Calculated properties

r²SCAN run on CdTe in F-43m, No. 216, [210] tensile deformation with full transverse and shear relaxation finished: separation of the cadmium–tellurium neighbours most extended by the load at 27.5% applied tensile strain = 3.094 Å